DFT results

formula, space group, system, theory, remark, result, experiment
ordered Cu3Sn0.5Ge0.5, #25, +3% axial strain in the [001] direction, DFT (LDA), -, DOS within ~0.2 eV of E_F 0.289 states/eV per atom, -
ScTaPtZn intermetallic, #99, -, DFT-PBE, -, DOS within ~0.2 eV of E_F 0.697 states/eV per atom; avg. Fermi velocity v_F 3.717 10⁵ m/s, -
Sn2Ga2O5 (tin gallium oxide), #164, in the Ge2Ga2O5 lattice, rev-vdW-DF2, doubtful, DOS within ~0.2 eV of E_F 0.130 states/eV per atom, -
CuPt-ordered GaAs0.5Sb0.5, #160, -1% axial strain in the [1-100] direction, DFT (LDA), -, DOS within ~0.2 eV of E_F 0.021 states/eV per atom; elastic strain energy 0.744 meV/atom; longitudinal stress in uniaxial tension (+) or compression (−) -0.969 GPa, -
Pb2GeSi, C2/m, -, WC, -, DOS within ~0.2 eV of E_F 0.373 states/eV per atom, -
Fe, #225, +3% isotropic strain within the (110) plane, DFT-PBE, -, DOS within ~0.2 eV of E_F 1.559 states/eV per atom; avg. Fermi velocity v_F 3.513 10⁵ m/s; spin polarization around the Fermi energy 23.52 %; largest single-site spin moment (m_max) 1.156 Bohr magnetons, "unstrained Fe (γ, Fm-3m): ordered moment 0.7 μB (for Fe, neutron diffraction)"
γ-MoC, P-6m2, -, PBE+SOC, -, DOS within ~0.2 eV of E_F 0.221 states/eV per atom; avg. Fermi velocity v_F 5.428 10⁵ m/s, -
La2ScVO6, P4/mmm, -, DFT-PBEsol, -, DOS within ~0.2 eV of E_F 0.288 states/eV per atom; spin polarization around the Fermi energy 80.99 %; largest single-site spin moment (m_max) 1.519 Bohr magnetons, -
Mn3S2Se, #119, "biaxially strained by -3.6% in the (001) plane, cell otherwise fixed", DFT (LDA), not the ground state, DOS within ~0.2 eV of E_F 0.462 states/eV per atom; spin polarization around the Fermi energy -35.68 %; largest single-site spin moment (m_max) 4.693 Bohr magnetons, -
GaSb, R-3m, at 2 GPa, DFT-r2SCAN, -, DOS within ~0.2 eV of E_F 0.487 states/eV per atom; avg. Fermi velocity v_F 13.54 10⁵ m/s, -
VCo2Si6 (vanadium cobalt silicide), #164, -, DFT (LDA), -, DOS within ~0.2 eV of E_F 0.394 states/eV per atom, -
PdNiAgIn2, P3m1, +1.5% biaxial strain in the (0001) plane, DFT (LDA), -, DOS within ~0.2 eV of E_F 0.513 states/eV per atom, -
WGe (tungsten germanide), #187, -, RPBE, -, DOS within ~0.2 eV of E_F 0.302 states/eV per atom; avg. Fermi velocity v_F 4.727 10⁵ m/s, -
HfMoS4 (hafnium molybdenum sulfide), #187, -, PBE+D3(BJ), doubtful, DOS within ~0.2 eV of E_F 0.141 states/eV per atom, -
rock-salt MnS, -, at a pressure of 6 GPa, DFT-PBE, not the ground state, DOS within ~0.2 eV of E_F 0.603 states/eV per atom; avg. Fermi velocity v_F 5.757 10⁵ m/s; spin polarization around the Fermi energy -19.39 %; largest single-site spin moment (m_max) 3.897 Bohr magnetons; orientationally averaged unscreened plasma frequency 6.193 eV; directionally averaged resistivity–mean free path product 8.295 10⁻¹⁶ Ω m², "MnS (α, Fm-3m) at ambient pressure: ordered moment 5 μB (for Mn, 4.2 K)"
ordered Pt2Ge1.5Si1.5, #187, +3% axial strain in the [11-20] direction, DFT-PBE, -, DOS within ~0.2 eV of E_F 0.350 states/eV per atom; elastic strain energy 3.464 meV/atom; longitudinal stress in uniaxial tension (+) or compression (−) 2.497 GPa, -